We ran rev-vdW-DF2 on the (10$\bar{1}$0) face of hexagonal Ir1 P1 Zr1 (space group P$\bar{6}$2m, #189) (11.0 Å thick film) and found that its D(E) averaged from about 0.2 eV below to about 0.2 eV above E$_{F}$ is 0.465 states/eV per atom.

We ran DFT-HSE06 on the (001) surface of Ni3GeSi2 (space group P21/m) (7.9 Å film) and found that its D(E) averaged from about 0.2 eV below to about 0.2 eV above E$_{F}$ is 0.310 states/eV per atom.

We ran DFT-HSE06 on the (10$\bar{1}$0) face of trigonal Al1 Co2 Si2 (space group P$\bar{3}$m1, #164) (10.1 Å thick film) and found that its D(E) averaged from about 0.2 eV below to about 0.2 eV above E$_{F}$ is 0.341 states/eV per atom.

When the (10$\bar{1}$0) face of trigonal Au4 Mg3 Y2 (space group P$\bar{3}$m1, #164) (16.4 Å thick film) is calculated with DFT-HSE06 (remark: doubtful: the cells may differ in a second way, such as a distortion that only some of them made, so their differences needn't come from the stated change), the D(E) averaged from about 0.2 eV below to about 0.2 eV above E$_{F}$ is 0.436 states/eV per atom.

We ran DFT-PBEsol on the (110) face of tetragonal Al5 Ni2 Ru1 Ti2 (space group P4/mmm, #123) (6.2 Å thick film) and found that its D(E) averaged from about 0.2 eV below to about 0.2 eV above E$_{F}$ is 0.756 states/eV per atom.

We ran DFT-HSE06 on a (100) thin film of Al2 Ca1 Zn2 (roughly 8 Å in thickness, outermost Al sites occupied by Ge) (remark: doubtful) and found that its D(E) averaged from about 0.2 eV below to about 0.2 eV above E$_{F}$ is 0.274 states/eV per atom.

We ran DFT-r2SCAN on the (10$\bar{1}$0) face of hexagonal Cu2 Ti1 (space group P6$_{3}$/mmc, #194) (4.2 Å thick film) and found that its D(E) averaged from about 0.2 eV below to about 0.2 eV above E$_{F}$ is 0.693 states/eV per atom, its DOS spin polarization near E$_{F}$ is 17.54 % and its maximum site-projected spin moment is 0.932 μB.

When the (10$\bar{1}$0) face of hexagonal Pd6 Sc1 Sn2 (space group P$\bar{6}$2m, #189) (12.9 Å thick film) is calculated with DFT-r2SCAN, the D(E) averaged from about 0.2 eV below to about 0.2 eV above E$_{F}$ is 0.366 states/eV per atom.

When La3RuTe (space group C2/m) is calculated with N12, the D(E) averaged from about 0.2 eV below to about 0.2 eV above E$_{F}$ is 0.741 states/eV per atom.

We ran DFT-r2SCAN on rhombohedral Co1 In2 Ni1 Sb2 (space group R3m, #160) and found that its D(E) averaged from about 0.2 eV below to about 0.2 eV above E$_{F}$ is 0.301 states/eV per atom.

We ran DFT-r2SCAN on the (10$\bar{1}$0) face of hexagonal Al3 Cu1 Si2 Zr3 (space group P$\bar{6}$2m, #189) (11.6 Å thick film) and found that its D(E) averaged from about 0.2 eV below to about 0.2 eV above E$_{F}$ is 0.507 states/eV per atom.

We ran OFR2 on ZrVSb (space group I4/mmm) and found that its D(E) averaged from about 0.2 eV below to about 0.2 eV above E$_{F}$ is 0.603 states/eV per atom.

When the (11$\bar{2}$0) face of hexagonal In1 Mg2 Ni3 (space group P6$_{3}$/mmc, #194) (7.6 Å thick film) is calculated with DFT-PBEsol, the D(E) averaged from about 0.2 eV below to about 0.2 eV above E$_{F}$ is 0.662 states/eV per atom.

When the (010) surface of Zr2CoSi (space group Pmc21) (15.9 Å film) is calculated with DFT-PBEsol, the D(E) averaged from about 0.2 eV below to about 0.2 eV above E$_{F}$ is 1.096 states/eV per atom.

When the (110) face of tetragonal Au1 Pt1 W1 (space group P4/nmm, #129) (9.8 Å thick film) is calculated with DFT-HSE06, the D(E) averaged from about 0.2 eV below to about 0.2 eV above E$_{F}$ is 0.406 states/eV per atom.

We ran DFT-HSE06 on the (0001) surface of Sc4Rh2Ga (space group R-3m) (21.8 Å film) and found that its D(E) averaged from about 0.2 eV below to about 0.2 eV above E$_{F}$ is 0.392 states/eV per atom.

When the (10$\bar{1}$0) face of hexagonal Bi2 Ge1 Zr6 (space group P$\bar{6}$2m, #189) (13.2 Å thick film) is calculated with DFT (LDA), the D(E) averaged from about 0.2 eV below to about 0.2 eV above E$_{F}$ is 0.858 states/eV per atom.

We ran DFT-HSE06 on the (10-10) surface of TaMo5 (space group P-3m1) (11.6 Å film) and found that its D(E) averaged from about 0.2 eV below to about 0.2 eV above E$_{F}$ is 0.500 states/eV per atom.

When the (11$\bar{2}$0) face of hexagonal B4 Ca1 Nb1 (space group P6/mmm, #191) (6.2 Å thick film) is calculated with DFT (LDA), the D(E) averaged from about 0.2 eV below to about 0.2 eV above E$_{F}$ is 0.578 states/eV per atom.

When tetragonal Ir4 Ni1 W5 (space group P4/mmm, #123) is calculated with r²SCAN+rVV10, the D(E) averaged from about 0.2 eV below to about 0.2 eV above E$_{F}$ is 0.515 states/eV per atom.

When trigonal Mg6 Pd1 Rh2 (space group P$\bar{3}$m1, #164) is calculated with DFT-r2SCAN, the D(E) averaged from about 0.2 eV below to about 0.2 eV above E$_{F}$ is 0.261 states/eV per atom.

We ran DFT-PBEsol on the (110) face of tetragonal Ca4 Mg1 (space group I4/m, #87) (13.6 Å thick film) and found that its D(E) averaged from about 0.2 eV below to about 0.2 eV above E$_{F}$ is 1.417 states/eV per atom.

When the (10$\bar{1}$0) face of rhombohedral Rh1 Ru5 (space group R32, #155) (5.4 Å thick film) is calculated with vdW-DF-C09, the D(E) averaged from about 0.2 eV below to about 0.2 eV above E$_{F}$ is 1.602 states/eV per atom.

We ran DFT (LDA) on the (100) face of tetragonal Al1 Ca1 Mg1 Zn2 (space group I$\bar{4}$m2, #119) (8.4 Å thick film) and found that its D(E) averaged from about 0.2 eV below to about 0.2 eV above E$_{F}$ is 0.592 states/eV per atom.